Calculated properties

We ran HSE06 with spin-orbit coupling on GeSbTe (space group R-3m, #166) and found that its band gap by HSE06 with spin-orbit coupling is 0.00 eV, its inversion energy by HSE06 (negative if inverted) is -0.33 eV and its topological band gap by HSE06 is 0.00 eV.